Calculated properties

[EAM (force field)] Mo1 Ta1 W1 Zr1 (space group Pm, no. 6): lowest optical phonon at the zone centre (negative if imaginary) = 89.93 cm⁻¹
[DFT-LDA] antifluorite magnesium germanide (space group Fm-3m, no. 225): lowest optical phonon at the zone centre (negative if imaginary) = 222.0 cm⁻¹